When Zn2SnSiSb4 in I-4 is calculated with PBEsol (remark: doubtful: the gap is so narrow that the bands may be inverted), the hole mass (harmonic mean over directions) is 0.042 m_e.